ordered MgSn0.5Si0.5N2 [I-42m], at 8 GPa by HSE06+BSE => BSE refractive index at 589 nm 2.302
ZrSn3O8 [I-42m] by HSE06+BSE (remark: doubtful: differences from other cells or methods may come from unequal k-meshes, smearings or other settings) => BSE refractive index at 589 nm 2.253
AlBN2 [Pc], +1.5% uniaxial strain along [001], other dimensions held by G0W0+BSE => BSE refractive index at 589 nm 2.235
zinc-blende BeSe [F-43m], +1.12% shear strain between [001] and [110] by HSE06+BSE => BSE refractive index at 589 nm 2.637
RbMgAgTe2 [I-4m2], -0.5% uniaxial strain along [001] by G0W0+BSE => BSE refractive index at 589 nm 2.662
theta-Al2O3, at 4.5 GPa by HSE06+BSE => BSE refractive index at 589 nm 1.788; vs experiment: Al2O3 (phase not stated) at ambient pressure: refractive index = 1.77 (approximate)
MgZn2O3 [Cc] by HSE06+BSE => BSE refractive index at 589 nm 2.048
GaAl3N4 [P-4m2], -1.2% biaxial strain in the (001) plane by HSE06+BSE => BSE refractive index at 589 nm 2.254